Computed values

r2SCAN+U run on MgMn19O20 (I-4) finished: energy of formation = -2.01 eV/atom